{"formula": "parallel bilayer of BN with its upper layer shifted 5/12 of the cell's long diagonal from Ab Ab stacking", "case": "under a vertical pressure of 1 GPa, sites lettered from the bottom, anions in capitals, Ab Bc is at 1/3", "xc": "r2SCAN+rVV10", "remark": "not checked against measurements", "energy (enthalpy) relative to Ab Bc stacking [meV per unit cell]": 3.18, "spacing of the atomic planes bounding the van der Waals gap [Å]": 3.229, "dipole potential step (upper vacuum relative to lower vacuum) [mV]": 98.0}